Simulation summary

* (010) Ru5Rh surface in Cm, 5.4 Å slab: r²SCAN surface energy 3.44 J m-2
* (100) Tl2ZnSiTe4 surface in I-42m, 4.2 Å slab: HSE surface energy 0.18 J m-2
* Sc5ZrP6 in C2/m, (010) surface, 5.6 Å film: PET-OMat-S (machine-learned potential) surface energy 1.58 J m-2
* (010) Nb3As2P surface in Imm2, 10.2 Å slab: r²SCAN surface energy 2.62 J m-2
* (11-20) Ba2AgAuAs2 surface in P-6m2, 6.8 Å slab: GGA-PBEsol surface energy 0.82 J m-2
* (100) RuCu5 surface in C2/m, 11.5 Å slab: PET-OMAD-S (machine-learned potential) surface energy 1.83 J m-2
* (11-20) HgZn2S3 surface in P3m1, 3.9 Å slab: r²SCAN surface energy 0.31 J m-2
* (100) Nb5Co surface in Cmmm, 9.1 Å slab: DFT-LDA (remark: doubtful: it includes the strain energy of another functional's geometry) surface energy 2.62 J m-2